First-principles data

With DFT-r2SCAN, we obtain for YAg$_2$Al$_3$ [P6/mmm] a density of 5.728 g/cm³, a mean distance to the nearest neighbour of 2.757 Å, a lattice constant a of 5.462 Å, a lattice constant c of 4.327 Å and a mean distance from the Ag site to its 6 nearest neighbours of 2.677 Å. Calculations on Al$_5$B$_2$P$_2$Sb$_5$ [R3m] with DFT-r2SCAN yield a density of 4.112 g/cm³, a mean distance to the nearest neighbour of 2.429 Å, a lattice constant a of 4.058 Å, a lattice constant c of 70.29 Å and a mean distance from the Sb site to its first shell of neighbours of 2.529 Å. Calculations on CdZnTe$_2$ [I-42d] with DFT-r2SCAN yield a density of 5.670 g/cm³, a mean distance to the nearest neighbour of 2.699 Å, a lattice constant a of 6.352 Å, a lattice constant c of 12.57 Å and a shortest distance from Cd to another atom of 2.834 Å. With r2SCAN+rVV10, we obtain for SnWS$_2$Se$_2$ [P-6m2] a density of 6.740 g/cm³, a mean distance to the nearest neighbour of 2.562 Å, a lattice constant a of 3.441 Å, a lattice constant c of 12.61 Å and a mean distance from the W site to its 6 nearest neighbours of 2.562 Å. With r2SCAN+D3(BJ), we obtain for AlTe [F-43m] a density of 3.809 g/cm³, a mean distance to the nearest neighbour of 2.797 Å, a lattice constant a of 6.460 Å and a shortest distance from Al to another atom of 2.797 Å. With DFT-PBEsol, we obtain for WGa [Cmcm] a density of 14.05 g/cm³, a mean distance to the nearest neighbour of 2.573 Å, a lattice constant a of 2.686 Å, a lattice constant b of 10.09 Å, a lattice constant c of 4.420 Å and a mean distance from the Ga site to its 2 nearest neighbours of 2.560 Å. Calculations on CSi$_3$ [P3m1] with DFT-r2SCAN yield a density of 2.716 g/cm³, a mean distance to the nearest neighbour of 2.027 Å, a lattice constant a of 3.403 Å, a lattice constant c of 5.871 Å and a mean distance from the C site to its 4 nearest neighbours of 2.009 Å. Calculations on AuCoPd$_2$As$_2$ [P-4m2] with DFT-r2SCAN yield a density of 10.76 g/cm³, a mean distance to the nearest neighbour of 2.500 Å, a lattice constant a of 3.869 Å, a lattice constant c of 6.380 Å and a mean distance from the Au site to its 12 nearest neighbours of 2.752 Å. Calculations on V5Zn [Cmmm] with DFT-r2SCAN yield a density of 6.652 g/cm³, a mean distance to the nearest neighbour of 2.496 Å, a lattice constant a of 4.322 Å, a lattice constant b of 12.12 Å, a lattice constant c of 3.050 Å and a mean distance from the Zn site to its 14 nearest neighbours of 2.782 Å. With DFT-r2SCAN, we obtain for Ni$_8$Al$_3$C [P422] a density of 7.008 g/cm³, a mean distance to the nearest neighbour of 2.174 Å, a lattice constant a of 5.182 Å, a lattice constant c of 4.964 Å and a mean distance from the Ni site to its 12 nearest neighbours of 2.546 Å. Calculations on TaMo4 [R-3m] with DFT-r2SCAN yield a density of 11.70 g/cm³, a mean distance to the nearest neighbour of 2.729 Å, a lattice constant a of 4.493 Å, a lattice constant c of 13.75 Å and a mean distance from the Ta site to its 14 nearest neighbours of 2.933 Å. With DFT-HSE06, we obtain for LaMnBiO6 [P312] (remark: not the ground state) a density of 6.700 g/cm³, a mean distance to the nearest neighbour of 1.982 Å, a lattice constant a of 5.238 Å, a lattice constant c of 5.203 Å and a mean distance from the Bi site to its 6 nearest neighbours of 2.080 Å. Calculations on TaTiRu$_3$Co$_3$ [P4mm] with DFT-r2SCAN yield a density of 11.43 g/cm³, a mean distance to the nearest neighbour of 2.573 Å, a lattice constant a of 3.719 Å, a lattice constant c of 7.447 Å and a mean distance from the Ti site to its 12 nearest neighbours of 2.646 Å. With DFT-r2SCAN, we obtain for TlMgInI$_2$Br$_4$ [C2] a density of 4.660 g/cm³, a mean distance to the nearest neighbour of 2.794 Å, a lattice constant a of 7.179 Å, a lattice constant b of 12.24 Å, a lattice constant c of 7.447 Å and a β of the conventional cell of 93.07 °. With DFT-r2SCAN, we obtain for HfZrCSe [P6$_3$mc] a density of 9.258 g/cm³, a mean distance to the nearest neighbour of 2.427 Å, a lattice constant a of 3.457 Å, a lattice constant c of 12.50 Å and a mean distance from the Se site to its 6 nearest neighbours of 2.781 Å. Calculations on InGaAl₃N₅ [R3m, No. 160] with DFT-r2SCAN yield a density of 4.806 g/cm³, a mean distance to the nearest neighbour of 1.917 Å, a lattice constant a of 3.188 Å, a lattice constant c of 39.51 Å and a mean distance from the N site to its 4 nearest neighbours of 1.963 Å. Calculations on MgCa$_2$S$_3$ [Immm] with DFT-PBEsol yield a density of 2.674 g/cm³, a mean distance to the nearest neighbour of 2.694 Å, a lattice constant a of 3.869 Å, a lattice constant b of 5.543 Å, a lattice constant c of 11.62 Å and a mean distance from the Ca site to its 6 nearest neighbours of 2.782 Å. Calculations on SnPbSi2O8 [P2/m] with DFT-r2SCAN yield a density of 6.873 g/cm³, a mean distance to the nearest neighbour of 1.841 Å, a lattice constant a of 4.536 Å, a lattice constant b of 2.980 Å, a lattice constant c of 9.119 Å and a β of the conventional cell of 91.52 °. Calculations on CdZn$_4$S$_4$Se [Imm2] with DFT-r2SCAN yield a density of 4.539 g/cm³, a mean distance to the nearest neighbour of 2.374 Å, a lattice constant a of 3.905 Å, a lattice constant b of 3.905 Å, a lattice constant c of 27.88 Å and a mean distance from the Cd site to its 4 nearest neighbours of 2.524 Å. Calculations on Zr$_2$Au$_4$ZnAl [P-3m1] with DFT-r2SCAN yield a density of 11.97 g/cm³, a mean distance to the nearest neighbour of 2.722 Å, a lattice constant a of 4.443 Å, a lattice constant c of 8.621 Å and a mean distance from the Au site to its 11 nearest neighbours of 2.858 Å. With DFT-r2SCAN, we obtain for W2NiPt [Pmmm] a density of 18.07 g/cm³, a mean distance to the nearest neighbour of 2.607 Å, a lattice constant a of 2.680 Å, a lattice constant b of 3.984 Å, a lattice constant c of 5.349 Å and a mean distance from the Ni site to its 12 nearest neighbours of 2.703 Å. Calculations on Ta$_2$PtAl$_3$ [P3m1] with DFT-r2SCAN yield a density of 10.74 g/cm³, a mean distance to the nearest neighbour of 2.733 Å, a lattice constant a of 2.903 Å, a lattice constant c of 13.51 Å and a mean distance from the Ta site to its 12 nearest neighbours of 2.931 Å. Calculations on CaMgSn$_2$O$_6$ [R3] with DFT-r2SCAN yield a density of 5.395 g/cm³, a mean distance to the nearest neighbour of 2.072 Å, a lattice constant a of 5.404 Å, a lattice constant c of 14.52 Å, a mean distance from Ca to its 6 nearest neighbours of 2.354 Å and a mean distance from Mg to its 6 nearest neighbours of 2.153 Å. With DFT-HSE06, we obtain for LaSeO$_3$H [P2$_1$/m] a density of 3.803 g/cm³, a mean distance to the nearest neighbour of 1.905 Å, a lattice constant a of 4.685 Å, a lattice constant b of 7.363 Å, a lattice constant c of 6.778 Å and a β of the conventional cell of 94.56 °.